Compound  Symmetry  System  Method  Remark  Result
amorphous SiO2 with 4.1×10¹⁴ OH/cm²  -  reaction O-H* + MoCl5 → O-MoCl4* + HCl at a full inhibitor layer of phenylphosphonic acid (bound by PhPO3H2 + OH* → PC6H6O3* + H2O; 3.4 per nm²), less one molecule per cell,, cell footprint 1.45 nm², gas pressure set to 10 Pa  transition-state theory on HSE06-D3(BJ)//r2SCAN+rVV10  not checked against measurements; from a constrained structure, not a true saddle; one patch of a glass that a learned potential made; the slab has a lower form; with estimated vibrations  log10 of the forward rate constant from the adsorbed state (s⁻¹) at 400 °C -4.8
hafnium zirconate  Pc  Sb-on-Hf substitution, polar orthorhombic phase, Hf and Zr in alternate (001) planes, charge -2, spin 1/2, about C1 symmetry, nucleus: O with 2 Zr at 2.00 to 2.23 Å and 1 Hf at 2.11 Å, 2.23 Å from the atom with the most spin  HSE06  this charge is never the stable one; a lower, rearranged state exists  oxygen-17 hyperfine interaction tensor eigenvalue closest to zero -8.24 MHz; ¹⁷O A-tensor eigenvalue of intermediate magnitude -8.52 MHz; largest-magnitude principal value of the ¹⁷O hyperfine tensor -19.5 MHz; A_iso^core(¹⁷O) 2.33 MHz
amorphous InGaZnO4 of low density (5.53 g/cm³)  -  Ga atom (bonded to 4 O at 1.83 to 1.98 Å), defect-free, quenched sample 6  r2SCAN with semicore states  such values missed their lab check; a learned potential made the glass  NQCC C_Q for Ga-71 22.4 MHz
splitting of CCHCHCH(O)CC* into co-products CCHCHCHO* and C2* on the (321) face of molybdenum  -  -  RPBE//rev-vdW-DF2  not checked against measurements  reaction energy with each species adsorbed separately -0.38 eV
the aqueous cleavage of the Si-H bond of SiH2(GeH3)-H (a cluster model of SiGe) by OH⁻  -  3 further explicit waters, etchant at 1 mol/L, associative path  ωB97M-V/C-PCM//B3LYP-D4  this method missed its lab check  maximum Gibbs energy rise from the reactants or any minimum to a later transition state at 25 °C 65.2 kJ mol⁻¹; decadic logarithm of the Eyring–Polanyi rate per bond in s⁻¹ at 25 °C with etchant at 1 mol dm⁻³ 1.4
hexagonal La2O3  P-3m1  Mn on La's site, net spin 3 μB at charge +1 and 4 μB at charge 0, in a metastable form at charge 0  DD-r2SCAN  one charge is never the lowest (negative U); such values missed their lab check  relaxation energy in charge state +1, from the equilibrium geometry of charge state 0 1.49 eV; Huang–Rhys factor S for relaxation in charge state +1 from the geometry of charge state 0 36; ħΩ (charge +1, +1/0 configuration coordinate) 38 meV; relaxation energy in charge state 0, from the equilibrium geometry of charge state +1 1.69 eV; Huang–Rhys factor S for relaxation in charge state 0 from the geometry of charge state +1 44; ħΩ (charge 0, +1/0 configuration coordinate) 35 meV
Ru(0001) surface with a 1/4 ML p(2×2) oxygen adlayer in hcp hollow sites  -  Ti atom (bonded to 4 Cl, and to O and Ru of the surface) of intact adsorbed TiCl4, 0.99 nm⁻² coverage  r2SCAN ΔSCF on r2SCAN+rVV10 geometries  not checked against measurements; partly dissociated, with a bond stretched by over 18%; at best metastable, as a reacted form is lower; a bond of the surface opens; less sure for a transition metal in a compound  Ti 2p3/2 chemical shift from titanium bonded to 4 Cl in the free TiCl4 molecule, vacuum-referenced by adding the adsorbate-free surface's work function -4.27 eV; Ti 2p3/2 BE shift due to initial-state effects, relative to Ti with bonds to 4 Cl in TiCl4 vapor, with the adsorbate-free surface's WF added -1.07 eV; screening contribution to the Ti 2p3/2 binding energy shift with respect to Ti bound to 4 Cl in gaseous TiCl4, with the work function of the adsorbate-free surface added -3.20 eV
Mo(NH)(OH)* + H* → Mo(NH)* + H2O* on the Mo/N-terminated β-Mo2N(001) surface  -  -  optB88-vdW//rev-vdW-DF2  this method puts whole depositions too far uphill; the program warned about an electronic state  reaction energy with each species adsorbed separately 1.98 eV